DFT results

| Formula | Space group | System | Theory | Result |
|---|---|---|---|---|
| hafnium(III) nitride (HfN) | P6₃/mmc | neutral N vacancy, 36-atom cell | r²SCAN | near-Fermi-level density of states (DOS, window half-width ≈ 0.4 eV) 0.249 states/eV per atom |
| Ti8GaC4 | I4/m | - | HSE06 | near-Fermi-level density of states (DOS, window half-width ≈ 0.4 eV) 0.402 states/eV per atom |
| Cu₂SnTe₃ | Cm | Se on the Te site (next to 3 Cu and 1 Sn), 1 in 15 | LDA | near-Fermi-level density of states (DOS, window half-width ≈ 0.4 eV) 0.224 states/eV per atom |
| Ir₄Mg₂Si₄Sr | I-42m | neutral Ir vacancy, 33-atom cell | r²SCAN | near-Fermi-level density of states (DOS, window half-width ≈ 0.4 eV) 0.318 states/eV per atom |
| InNNi₃ | Pm-3m | Cd on the In site, 1 in 8 | optPBE-vdW | near-Fermi-level density of states (DOS, window half-width ≈ 0.4 eV) 0.550 states/eV per atom |
| Ti2IrCo2PtAl2 | P-4m2 | Fe substituting for Co (site 2 of 2), 25% Fe | rev-vdW-DF2 | near-Fermi-level density of states (DOS, window half-width ≈ 0.4 eV) 0.595 states/eV per atom; near-EF spin polarization 24.55 %; total magnetization of the cell 4.295 μ_B; highest spin magnetic moment among all atomic sites 1.021 μ_B |
| In₅ScZr₄ | P4/mmm | - | r²SCAN | near-Fermi-level density of states (DOS, window half-width ≈ 0.4 eV) 0.635 states/eV per atom |
| BiRh₄Sb₃Sr₂ | C222 | neutral Rh vacancy (site 2 of 3), 30-atom cell | LDA | near-Fermi-level density of states (DOS, window half-width ≈ 0.4 eV) 0.676 states/eV per atom |